* IrCo2 [Cmcm]: DFT-r2SCAN G-modulus 98.7 GPa, Young's modulus E 261 GPa, Poisson's ratio ν 0.32, mass per unit volume 14.1 g/cm^3, bulk modulus under hydrostatic loading 242 GPa, universal elastic anisotropy index 0.38
* Pb2O2HI [C2/m]: r2SCAN+rVV10 absolute value of eQV_zz/h at the iodine nucleus 338 MHz, highest-frequency I NQR line 91.0 MHz
* Sc3PTe2 [C2/m]: DFT-r2SCAN shortest Sc–P distance 2.63 Å, shortest Sc–Te distance 2.86 Å
* UPaCe2N4 [P2/m]: DFT-r2SCAN magnitude of ms(Ce) with SOC 0.59 μB, magnitude of ms(U) with SOC 1.10 μB